[DFT-r2SCAN] Nd₄GeSe₃ [No. 139]: elongation of the equilibrium crystal habit = 1.05, flatness of the Wulff polyhedron = 1, area-weighted mean surface energy from the Wulff construction = 0.63 J/m², energy of formation for a particle 5 nanometres in size = -1.771 eV/atom, equilibrium crystal shape (ECS) sphericity Ψ = 0.81
[DFT-HSE06] Lu₂V₂O₇ [No. 12]: calculated bandgap energy = 1.19 eV
[DFT-r2SCAN] Fe₂CoB₂ [No. 127], (301) slab: surface energy γ = 2.83 J/m²
[DFT-r2SCAN] Sr₆Ga₇O₁₆ [No. 220], (310) slab: surface energy γ = 0.84 J/m²
[QSGW] zincite (zinc oxide): minimum direct band gap (QSGW) = 4.57 eV; vs lab value: band gap 3.37 eV (wurtzite)
[DFT-r2SCAN] niobium tetratelluride (NbTe₄) [No. 124]: formation energy from the elements = -0.36 eV/atom
[DFT-r2SCAN] Fe₂VSe₃ [No. 11]: bulk elastic modulus = 22 GPa
[r2SCAN+rVV10] BaIn₂Te₂Se₂ [No. 22]: calculated bandgap energy = 1.81 eV
[DD-RSH-CAM with spin-orbit coupling] tetragonal silver gallium sulfide: calculated bandgap energy = 2.82 eV; vs lab value: band gap 2.62 eV (298 K)
[DFT-r2SCAN] Cu₂InBS₄ [No. 82], (112) slab (remark: may be polar): surface energy γ = 0.59 J/m²
[HSE06+D3] Ta₂NbTeI₇ [No. 8]: magnetization M = 0.00 Bohr magnetons per atom
[r2SCAN+rVV10] In₆Te₇ [No. 11], (101) slab: work function = 4.99 eV
[DFT-r2SCAN] Ba₈Sr₇TcO₂(O₂)₁₅ [No. 1]: calculated bandgap energy = 1.81 eV
[r2SCAN+rVV10] Hf₃AlO [No. 63], (010) slab: surface energy γ = 1.88 J/m²
[DFT-r2SCAN] LiSr8 [I4/mmm]: bulk elastic modulus = 11 GPa
[RPBE] ScZr₃N [No. 221], (100) slab: RPBE ΔE_ads(*H) = -0.697 eV
[DFT-r2SCAN] Sr₂₃CoNb₄O₃₂ [No. 8]: theoretical density = 4.75 g/cc, decomposition energy ΔEd (compound minus competing phases) = 101 meV atom⁻¹, cohesive energy = 5.61 eV/atom
[DFT-r2SCAN] Cu2CdSiSeS3 [Cm]: shear modulus = 30 GPa, Young modulus = 80 GPa
[r2SCAN, against HSE06's band edges] InGa₃O₆ [No. 2], Ga_In center: donor energy level below the bottom of the conduction band = 2.99 eV, depth of the deepest CTL from the closest band edge = 0.77 eV
[DFT-PBEsol] W₂Mo₃Si₃ [No. 72]: bulk elastic modulus = 269 GPa
[r2SCAN+rVV10] MgCd₅P₂Cl₆ [No. 164]: formation energy from the elements = -1.13 eV/atom
[DFT-HSE06] GaAlS₃ [No. 9]: formation energy from the elements = -0.99 eV/atom
[DFT-r2SCAN] tetragonal barium carbide: cell volume per atom = 23.1 Å^3/atom
[DFT-r2SCAN] SrLaMgNbO6 [Pc], no spin: bulk elastic modulus = 148 GPa
[DFT-r2SCAN] GdWO₄Cl [No. 12]: shear modulus = 20 GPa, Young modulus = 55 GPa
[HSE06+D3] (NSF₃)₁₅(NSeF₃) [No. 8]: calculated fundamental gap including spin–orbit effects = 4.93 eV, theoretical density = 2.24 g/cc, decomposition energy ΔEd (compound minus competing phases) = 498 meV atom⁻¹
[r2SCAN+rVV10] Ba₂Zn₂P₃ [No. 12]: formation energy from the elements = -0.94 eV/atom
[DFT-HSE06] Pt₂Te₃ [No. 166]: calculated bandgap energy = 0.00 eV
[r2SCANh] Ti15WS32 [R-3m]: calculated bandgap energy = 0.00 eV
[r2SCAN+rVV10] AuGeTe [No. 198], (201) slab (remark: perhaps lowered by a distortion): surface energy γ = 0.65 J/m²
[DFT-r2SCAN] Sr₃LaNb₃O₁₂ [No. 146]: magnetization M = 0.00 Bohr magnetons per atom
[r2SCAN+rVV10] Ag2HgSnTeS3 [Cm]: shear modulus = 13 GPa, Young modulus = 35 GPa